crystal; symmetry; case; method; remark; result
monoclinic HfO2; No. 14; interstitial N neighboring interstitial N, charge +2, at a 3-fold site of O, C1 symmetry, atom: the other of the defect's two N, with 1 N, 1 O and 4 Hf as neighbours; DFT-r2SCAN; -; "on-site force constant along the stiffest axis (all other atoms fixed) 87.0 eV/Å²; on-site force constant along the intermediate principal axis (all other atoms fixed) 56.4 eV/Å²; smallest eigenvalue of the on-site force-constant matrix with all other atoms held fixed 10.0 eV/Å²"
low quartz (SiO2); -; Si-site C, charge 0, C2 symmetry, atom: the defect's C, with 4 O as neighbours; DFT-r2SCAN; -; "on-site force constant along the stiffest axis (all other atoms fixed) 42.2 eV/Å²; on-site force constant along the intermediate principal axis (all other atoms fixed) 37.8 eV/Å²; smallest eigenvalue of the on-site force-constant matrix with all other atoms held fixed 37.6 eV/Å²"
4H-SiC; No. 186; interstitial H neighboring Si-site Ti, 4H polytype, charge -1, Cs symmetry, atom: the defect's H, with 1 Ti and 3 Si as neighbours; DFT-r2SCAN; -; "on-site force constant along the stiffest axis (all other atoms fixed) 10.8 eV/Å²; on-site force constant along the intermediate principal axis (all other atoms fixed) 6.01 eV/Å²; smallest eigenvalue of the on-site force-constant matrix with all other atoms held fixed 5.49 eV/Å²; decrease in harmonic zero-point energy on replacing hydrogen with deuterium 75 meV"
c-Si; -; interstitial Ni neighboring substitutional N, charge +1, Cs symmetry, atom: the defect's N, with 3 Si and 1 Ni as neighbours; DFT-r2SCAN; "the structure may be metastable in r2SCAN; further local modes may be missing"; "on-site force constant along the stiffest axis (all other atoms fixed) 17.7 eV/Å²; on-site force constant along the intermediate principal axis (all other atoms fixed) 9.39 eV/Å²; smallest eigenvalue of the on-site force-constant matrix with all other atoms held fixed 7.91 eV/Å²"